DFT results

According to r²SCAN, the point defect Zr_Fe (site 2 of 2) in orthorhombic iron disilicide (1 in every 16 substituted) (remark: doubtful: two programs disagree under PBEsol) has a substitution energy of 3.22 eV.
According to LDA, the point defect Pb_Al (site 2 of 4) in trigonal Ga₂Al₄AsSb₅ in P3m1 (1 in every 16 substituted) (remark: doubtful: it includes the strain energy of another functional's geometry) has a substitution energy of 1.31 eV.
At the r²SCAN level, the point defect Sc_Zr (14-fold site) in tetragonal Zr₃Sb₄ in I4/mmm (1 in every 15 substituted) shows a substitution energy of -0.24 eV.
At the r²SCAN level, the point defect Si_Ga (site 1 of 2) in tetragonal AgAuGa₂Se₄ in I4̄ (1 in every 10 substituted) shows a substitution energy of 1.74 eV.
At the r²SCAN level, the point defect Au_Ni in tetragonal PdNiGe in P4/nmm (1 in every 8 substituted) shows a substitution energy of 1.58 eV.
At the PBEsol level, the point defect Ca_Ba in orthorhombic BaCoSi₂ in Pmmn (1 in every 8 substituted) shows a substitution energy of 0.21 eV.
According to r²SCAN, the point defect Co_Pd (site 1 of 4) in tetragonal Pd₉Au₂Zn in P4/mmm (1 in every 18 substituted) has a substitution energy of 0.15 eV.
According to HSE06, the point defect Ge_Ga in hexagonal Ta₄ZnGaC₂ in P6̄m2 (1 in every 4 substituted) (remark: doubtful) has a substitution energy of 0.32 eV.
At the r²SCAN level, the point defect Co_Al in 2H-cuprous aluminate (1 in every 8 substituted) shows a substitution energy of 4.65 eV.
At the HSE06 level, the point defect Pb_Ga (3-fold site) in hexagonal Ba₂Sr₃InGa₅ in P6̄m2 (1 in every 20 substituted) (remark: doubtful: it includes the strain energy of another functional's geometry) shows a substitution energy of 0.01 eV.
At the r²SCAN level, the point defect Hg_Zn (site 2 of 2) in orthorhombic CdZn₂Te₃ in C222₁ (1 in every 8 substituted) shows a substitution energy of 0.75 eV.
At the PBEsol level, the point defect Ge_Si in hexagonal Ba₅Ga₅Si in P6̄m2 (1 in every 4 substituted) shows a substitution energy of -0.54 eV.
According to PET-OMat-S (machine-learned potential), the point defect Fe_Si in orthorhombic Ag₂SiS₃ in Cmc2₁ (1 in every 6 substituted) has a substitution energy of 1.47 eV.
At the r²SCAN level, the point defect Ag_Mg in tetragonal ordered Mg₀.₅Hg₀.₅Se in I4̄2d (1 in every 10 substituted) shows a substitution energy of 3.47 eV.
At the r²SCAN+D3(BJ)-ATM level, B substituting for Si in Hf2ZrSiC4 in P3m1 (1 in 4) shows a substitution energy of 1.96 eV.
According to HSE06, Br substituting for I (site 2 of 2) in InSnI3 in Cmcm (1 in 18) has a substitution energy of -0.31 eV.
According to vdW-DF3-opt1, the point defect Sn_Se (site 2 of 3) in monoclinic ZrSe₃ (zirconium triselenide) in P2₁/m (1 in every 24 substituted) (remark: doubtful: it includes the strain energy of another functional's geometry) has a substitution energy of 0.29 eV.
At the r²SCAN+rVV10 level, the point defect As_Te (next to 3 Hf) in a sheet of Hf₃SnSe₆Te₂ (1 in every 6 substituted) (remark: doubtful: it includes the strain energy of another functional's geometry) shows a substitution energy of 1.22 eV.
According to LDA, the point defect Ge_Sn (site 5 of 5) in trigonal ordered SnS₁.₈Se₀.₂ in P3m1 (1 in every 15 substituted) (remark: doubtful: it includes the strain energy of another functional's geometry) has a substitution energy of 0.59 eV.
According to r²SCAN+SOC, the point defect Sr_La in rhombohedral Ca₂LaAl₉ in R3̄m (1 in every 4 substituted) (remark: doubtful: it includes the strain energy of another functional's geometry) has a substitution energy of 0.92 eV.
At the r²SCAN+D4 level, the point defect Se_As in monoclinic TeAsI in C2/m (1 in every 12 substituted) (remark: doubtful: it includes the strain energy of another functional's geometry) shows a substitution energy of 0.94 eV.
According to r²SCAN, the point defect Pb_Ag in tetragonal Ba₂AgZn₄Al₃ in P4̄m2 (1 in every 4 substituted) has a substitution energy of -0.36 eV.
At the PET-OMat-S (machine-learned potential) level, the point defect Pt_Ti (site 2 of 3) in orthorhombic TiTaO₄ in Cmm2 (1 in every 6 substituted) shows a substitution energy of 6.13 eV.
At the PBEsol level, the point defect Se_Te (site 3 of 3) in triclinic Sc₅GeTe₅ in P1̄ (1 in every 15 substituted) shows a substitution energy of -0.75 eV.
According to r²SCAN, the point defect Cl_Te in tetragonal Rb₅NaO₂Te in P4/mmm (1 in every 4 substituted) has a substitution energy of -0.64 eV.
According to PBEsol, the point defect Sc_Lu in monoclinic LuO₂ in C2/m (1 in every 8 substituted) has a substitution energy of 0.18 eV.
At the PET-OMAD-S (machine-learned potential) level, the point defect La_Y in hexagonal YCuSi in P6₃/mmc (1 in every 8 substituted) shows a substitution energy of 0.49 eV.
At the WC level, a K-on-Rb substitution (next to 2 Br and 4 Cl) in ordered RbCl0.75Br0.25 in I4/mmm, no. 139 (1/16 substitution) shows a substitution energy of 0.06 eV.
According to r²SCAN, the point defect Ti_W in trigonal TaWMo₃N₅ in P3m1 (1 in every 4 substituted) has a substitution energy of -4.15 eV.
At the PET-OMat-S (machine-learned potential) level, the point defect Sn_Al in tetragonal Ti₂Pd₉Al in P4/mmm (1 in every 4 substituted) shows a substitution energy of 0.60 eV.
At the MS0 level, the point defect Al_Pd in pyrite-type palladium pernitride in Pa3̄ (1 in every 16 substituted) (remark: doubtful: it includes the strain energy of another functional's geometry) shows a substitution energy of -2.74 eV.
At the r²SCAN level, the point defect Li_In in wurtzite indium arsenide in P6₃mc (1 in every 18 substituted) shows a substitution energy of 1.18 eV.